r2SCAN meta-GGA gives CaMg13 (space group Fm-3c) a NN Mg–Mg separation of 3.00 Å and a shortest Ca–Mg bond length of 4.12 Å.

r2SCAN meta-GGA predicts that La2Ir7 (space group R-3m) has a NN Ir–Ir separation of 2.61 Å and a shortest La–Ir bond length of 3.09 Å.

r2SCAN meta-GGA predicts that BaInSn (space group P-6m2) has a shortest In–Sn bond length of 2.82 Å and a shortest Ba–In bond length of 3.82 Å.

r2SCAN+rVV10 gives Na3Nd2TmTe6 (space group C2/m) a shortest Tm–Te bond length of 3.06 Å, a shortest Nd–Te bond length of 3.16 Å and a shortest Na–Te bond length of 3.19 Å.

r2SCAN+U predicts that K4NiF6 (space group R-3c) has a shortest Ni–F bond length of 2.03 Å and a shortest K–F bond length of 2.56 Å.

r2SCAN meta-GGA gives GdMn4Al8 (space group I4/mmm) a shortest Mn–Al bond length of 2.58 Å and a shortest Gd–Al bond length of 3.03 Å.

r2SCAN meta-GGA gives Ba2Pd5As3 (space group Ibam) a shortest Pd–As bond length of 2.49 Å and a shortest Ba–Pd bond length of 3.29 Å.

r2SCAN meta-GGA predicts that YAgSe2 (space group P-42_1m) has a shortest Ag–Se bond length of 2.71 Å and a shortest Y–Se bond length of 2.86 Å.

r2SCAN meta-GGA predicts that Cs2K2OsO4 (space group C2/m) has a shortest Os–O bond length of 1.90 Å, a shortest K–O bond length of 2.76 Å and a shortest Cs–O bond length of 2.93 Å.

r2SCAN meta-GGA predicts that LiGe (space group I41/a) has a NN Ge–Ge separation of 2.54 Å and a shortest Li–Ge bond length of 2.66 Å.

r2SCAN meta-GGA gives YMgGe (space group Pnma) a shortest Mg–Ge bond length of 2.74 Å and a shortest Y–Ge bond length of 3.02 Å.

r2SCAN meta-GGA gives ScFe2GeC (space group Cmcm) a shortest Fe–C bond length of 1.78 Å, a shortest Fe–Ge bond length of 2.37 Å and a shortest Sc–C bond length of 2.47 Å.

r2SCAN meta-GGA predicts that Ba3Pd4Sn2 (space group C2/m) has a shortest Pd–Sn bond length of 2.70 Å and a shortest Ba–Pd bond length of 3.27 Å.

r2SCAN+U+rVV10 gives CsCrPuCl6 (space group C2) a shortest Cr–Cl bond length of 2.40 Å, a shortest Pu–Cl bond length of 2.67 Å and a shortest Cs–Cl bond length of 3.42 Å.

r2SCAN meta-GGA gives NaYW2O8 (space group I-4) a shortest W–O bond length of 1.79 Å, a shortest Y–O bond length of 2.37 Å and a shortest Na–O bond length of 2.45 Å.

r2SCAN meta-GGA predicts that CaPt3As (space group P4/nmm) has a shortest Pt–As bond length of 2.32 Å and a shortest Ca–Pt bond length of 3.00 Å.